First-principles data

Q: What does DFT-PBEsol give for the (100) rutile GeO2 surface (t_film = 4.4 Å)?
A: The calculated minimum direct band gap is 2.797 eV.
Experiment gives bulk GeO2 (rutile, P42/mnm) a band gap of 4.68 eV.

Q: What does DFT (LDA) give for the (11-20) rhombohedral KLaS2 surface [R-3m] (t_film = 8.5 Å)?
A: The calculated minimum direct band gap is 2.401 eV.